Q: What does RPBE give for an O vacancy near the SiO2/4H-SiC interface on the polar basal-plane faces (5.6 Å into the amorphous SiO2 from interface 2, the C face, (000-1), of 4H-SiC against SiO2, total charge 0, reaction: Si-Si + a free H atom → Si• + H-Si, or a bridge of H) (remark: one path at one site in one model; not checked against measurements)?
A: The IS energy w.r.t. neutral site + H atom at infinite separation is 0.13 eV, the ETS vs. neutral site + free H atom is 0.37 eV and the FS energy w.r.t. neutral site + H atom at infinite separation is -0.68 eV.